Computed values

r2SCAN+rVV10 + harmonic transition-state theory on rescaled rev-vdW-DF2 geometries and vibrations gives outward H diffusion at Mo(111) (8 H per cell (15.5 nm⁻²), the most weakly bound one diffusing out from its most stable site within 2.15 Å depth to the most stable surface site while the others stay on the surface, no tunneling) (remark: not checked against measurements; a lower route may have been missed; rough, as the saddle is mainly a motion of other atoms) a log10 of the rate constant in s⁻¹ (200 °C) of 11.5, a log10 of the rate constant in s⁻¹ (300 °C) of 11.8 and a log10 of the rate constant in s⁻¹ (400 °C) of 12.0.

HSE06 ΔSCF on r2SCAN+rVV10 geometries predicts that a C atom (in C4H10Al; bonded to 2 H, C and Al; one of 2 alike) of the adsorbed product of the step O-H* + AlEt3 → O-AlEt2* + C2H6 on OH-terminated amorphous Ta2O5 (4.7 OH nm⁻²) (at a coverage of 0.79/nm²) (remark: its lab check passed, but had no case like this; one small patch, and a learned potential made the glass; the surface is metastable, as it has a lower form; the product may have lower forms) has a core-level C 1s binding energy (from the vacuum level of the adsorbate-free surface, calibrated to one measured line) of 287.52 eV.

DFT (r2SCAN) gives K migration by the vacancy mechanism in Al3Sc [Pm-3m] (on Al's site, paired with a vacancy of Al) (remark: this method missed its lab check) an activation energy of diffusion at a fixed vacancy concentration of 0.91 eV.

optB88-vdW//rev-vdW-DF2 predicts that HI adsorbed on the Ru(0001) surface with 2.5 preadsorbed acetylacetonate ligands per nm² (1.59 nm² cell, acac: acetylacetonate) (remark: the same calculation in rev-vdW-DF2 missed its lab check on clean surfaces; an adsorbed state may be short-lived; only a state on top of the layer, and a chemisorbed one may have been missed) has an adsorption energy (negative if bound) of -0.61 eV.

hybrid DFT (HSE06) predicts that the H-decorated V_N near the interface between SiO2 and the polar GaN surfaces (5.9 Å into the GaN from its (000-1) nitrogen-face interface with SiO2 (interface 2)) (remark: one site in one model; the passivant doesn't stay bonded at the defect; not checked against measurements) has a passivation reaction energy (negative if exothermic) exchanging atoms with H2 molecules (Fermi level at mid-gap of GaN) of 0.15 eV.

PBEsol on HSE06 geometries predicts that Ta_Ti in rutile TiO2 [P4_2/mnm, #136] (charge 0, spin 1/2, about C2v symmetry, nucleus: Ta with 6 O at 1.96 to 1.99 Å, part of the defect, 8.86 Å from the atom with the most spin) (remark: transition-metal guests' couplings missed their lab check; the defect's images may have set the spin's place; the isotropic part lacks core polarization) has an axial ¹⁸¹Ta hyperfine coupling b (A∥ = a + 2b) of 0.29 MHz.

ωB97M-V/SMD//B3LYP-D4 gives the splitting of Si(CH3)(NH2)2-NHSiH3 (model cluster for SiCN) at its Si–N bond by the OH⁻ anion together with the N(CH3)4⁺ cation in aqueous medium (3 additional explicit water molecules, 1 M preassociated etchant, associative pathway) (remark: this method missed its lab check; ωB97M-V's Si-N barriers are far below those from measured etch rates) a Gibbs energy barrier at 25 °C (largest rise from the reactants or any minimum reached first) of 71.3 kJ/mol and a log10 of the Eyring rate per bond in s⁻¹ (25 °C, 1 mol/L of preassociated etchant) of 0.3.

r2SCAN+rVV10 gives the band of the torsion of CH3 bonded to N (4 modes per cell) at the reacting site after the step Hf(NMe2)4 → Hf(NMe2)3* + NMe2* on bare Ir(111) (1.0 nm² cell) (remark: the product may have lower forms) a share of the named motion in the band of 62 %.

r2SCAN+rVV10 predicts that vacancy-compensated Y-doped Pca2₁ Hf0.75Zr0.25O2, Y on 12.5% of cation sites and vacancies on 3.12% of O sites (all stresses relaxed to zero, one SQS model Hf21Zr7Y4O62, homogeneous (not domain-wall) switching with polar and spacer layers swapped) has a mean travel of the anions relative to the cations of 0.462 Å and an effective charge of an anion over its travel of -1.97 e.

HSE06 on r2SCAN geometries predicts that an O atom (bonded to 4 In; 3.45 Å from the defect) at an O vacancy (charge +2; the missing O was bonded to 3 In; nearest metals In at 1.9 Å, In at 2.0 Å, In at 2.2 Å, In at 3.7 Å and In at 3.9 Å) in a-In-Zn-O (cation ratio In:Zn = 5:1) (remark: such values missed their lab check; a learned potential made the glass) has a quadrupole coupling C_Q of ¹⁷O of 2.76 MHz.

HISS gives the Cl dopant at the O site of amorphous In-Zn-O with cation ratio In:Zn = 1:2 (average over sites) (remark: a learned potential made the glass; not checked against measurements; the sites that gave a value needn't be typical; some of the neutral vacancies are shallow in r2SCAN, and may ionise in a larger cell) a Fermi level, counted upwards from the conduction band minimum, at which the ion takes two electrons and parts into a neutral O vacancy and a distant ion (charge +1) of 0.23 eV.

DFT (r2SCAN) predicts that an ordered alloy with Al on 1 of 8 Ti sites in TiN [Fm-3m, #225] (neutral Ti7AlN8 cell of symmetry Fm-3m, in tension along [100], other stresses relaxed) has a true tensile stress (at 15% tensile strain) of 33.3 GPa, a true tensile stress (at 17.5% tensile strain) of 32.7 GPa and a true tensile stress (at 20% tensile strain) of 31.5 GPa.

r2SCAN+rVV10 gives H diffusion along the coincidence interface of Cu(111) with two sheets of graphene (graphene strained by -1.5% and -1.5% to fit a 12:13 surface-cell match at 16.1° rotation) (remark: the same calculation in r2SCAN missed its lab check; an idealized interface) a migration barrier of the interstitial H (along [-101]) of 0.19 eV and a migration barrier of the interstitial H (along [1-21]) of 0.19 eV.

RPBE//rev-vdW-DF2 gives Mo(NH3)P(PF3)3(ads) on β-Mo2N(001) (Mo/N-term.) (remark: the same calculation in rev-vdW-DF2 missed its lab check; some starts fell apart, so it may be short-lived) a formation energy (against Mo(s), HF(g), PH3(g), NH3(g) and H2(g)) of -6.02 eV.

DFT (r2SCAN) gives B_Si–P_Si in 4H-SiC (4H polytype, charge 0, Cs symmetry, atom: the defect's B, with 4 C as neighbours) (remark: the defect has a further local mode, which wasn't calculated) an on-site force constant (stiffest axis, with all other atoms held) of 17.0 eV/Å², an on-site force constant (middle axis, with all other atoms held) of 15.8 eV/Å² and an on-site force constant (softest axis, with all other atoms held) of 12.6 eV/Å².

HISS gives an O vacancy with 2 La in place of 2 Hf beside it near the interface of orthorhombic HfO2(100) on amorphous SiO2 (in orthorhombic HfO2, 0.3 Å from interface 1) (remark: one site in one model; a metastable level in HSE06; involves a charge at which the stack's own anions bond to each other; the same calculation in HSE06 missed its lab check) a transition level above valence band of orthorhombic HfO2 (+2/+1) of 2.05 eV.